Computed values

Compound  Case  Theory  Remark  Change in adsorption energy from the clean surface (positive if weaker) [eV]
AlH3(N(CH3)3) adsorbed on Al/Ni-terminated NiAl(110) precovered with 1.2 acac per nm²  1.64 nm² cell, acac: acetylacetonate  rev-vdW-DF2  this method missed its lab check on clean surfaces; the clean surface's cell may differ in width  0.04